K1 Se2 Y1 (space group R-3m) (cell parameters taken from KYS2) was studied in WC, where its effective mass of electrons equals 0.42 m0.
Within DFT (PBE), brucite MgH2O2 is found to have an effective mass of electrons of 0.44 m0.
Ga1 H1 Si1 Sr1 (space group P3m1) (ε_biax = +2% in the (0001) plane) was studied in r2SCAN+D3(BJ), where its effective mass of electrons equals 0.27 m0.
Within PBE+D3(BJ), hexagonal Li3P is found to have an effective mass of electrons of 0.28 m0.
Within revTPSS, ScAlN2 (space group P3m1) is found to have an effective mass of electrons of 1.21 m0.
Within DFT (PBE), F6 Si1 Tl2 (space group Fm-3m) is found to have an effective mass of electrons of 0.56 m0.
As1 Mg1 Na1 (space group P4/nmm) was studied in DFT-LDA, where its effective mass of electrons equals 0.11 m0.
Within DFT (PBEsol), LiMgAs (space group F-43m) (at 5 GPa) is found to have an effective mass of electrons of 0.29 m0.
Within r2SCAN+rVV10, Se1 Te1 Zn2 (space group P-4m2) (uniaxial ε_[001] = +3%, ε_⊥ = 0) is found to have an effective mass of electrons of 0.12 m0.
Within PW91, Mg1 O2 Zn1 (space group P-4m2) (ε_biax = +1.6% in the (100) plane) is found to have an effective mass of electrons of 0.25 m0.
Within r2SCAN+D3(BJ), GaAlO3 (space group R3m) (+1% biaxial strain in the (0001) plane) is found to have an effective mass of electrons of 0.33 m0.
delafossite CuInO2 (space group R-3m) was studied in DFT (PBE) (remark: doubtful: the gap is so narrow that the bands may be inverted), where its effective mass of electrons equals 0.48 m0.
Within DFT-LDA, tetragonal BaO2 (space group I4/mmm) (at a pressure of 7.5 GPa) is found to have an effective mass of electrons of 0.51 m0.
tetragonal ZrO2 (+2% strain applied along the [110] axis) was studied in DFT (PBEsol), where its effective mass of electrons equals 0.74 m0.
Within PBE+D4, cubic BAs (space group F-43m) (+1.5% biaxial strain in the (001) plane) is found to have an effective mass of electrons of 0.30 m0.
Li1 Rb1 Se1 (space group P4/nmm) (cell parameters taken from RbLiS) was studied in r2SCAN meta-GGA (remark: doubtful), where its effective mass of electrons equals 0.58 m0.
Within PBE+D3, 2H-SnS2 (space group P-3m1) (-1.5% biaxial strain in the (0001) plane) is found to have an effective mass of electrons of 0.42 m0.
Within DFT (PBEsol), Al2 As1 Ga1 P2 (space group I-4m2) (remark: doubtful) is found to have an effective mass of electrons of 0.33 m0.
Within mBJ, N3 Na1 (space group R-3m) (at a pressure of 10 GPa) is found to have an effective mass of electrons of 1.54 m0.
Within revTPSS, Cl1 Na1 is found to have an effective mass of electrons of 0.40 m0.
Cd1 Hg1 Mg1 S3 (space group P3m1) was studied in DFT (PBEsol), where its effective mass of electrons equals 0.10 m0.
Within PW91, rock-salt CaS (space group Fm-3m) (at 1 GPa) is found to have an effective mass of electrons of 0.40 m0.
layered LiCoO2 (space group R-3m) (-3% biaxial strain in the (10-10) plane) was studied in PBEsol+U, where its effective mass of electrons equals 1.60 m0.
Within DFT (PBEsol), InAlP2 (space group P-4m2) is found to have an effective mass of electrons of 0.34 m0.
Mg1 Se2 Zn1 (space group Cm) was studied in DFT (PBEsol), where its effective mass of electrons equals 0.14 m0.
Within DFT (PBE), Ga1 N2 Sc1 (space group P3m1) (ε_biax = -1% in the (0001) plane) is found to have an effective mass of electrons of 0.22 m0.
Within DFT (PBEsol), Ga1 N2 Y1 (space group P3m1) (ε_biax = -1.5% in the (11-20) plane) is found to have an effective mass of electrons of 0.14 m0.
Mg1 Se1 (space group Cmc2_1) was studied in vdW-DF-C09, where its effective mass of electrons equals 0.19 m0.
luzonite-type InGa3P4 (space group P-43m) was studied in DFT (PBEsol), where its effective mass of electrons equals 0.12 m0.
Within DFT-LDA, rock-salt CsF (space group Fm-3m) (at 6 GPa) is found to have an effective mass of electrons of 0.52 m0.
rock salt SrSe (-1.6% strain applied along the [110] axis) was studied in DFT (PBEsol) (remark: doubtful), where its effective mass of electrons equals 0.37 m0.
In1 N2 Sc1 (space group R3m) was studied in DFT (PBE), where its effective mass of electrons equals 0.20 m0.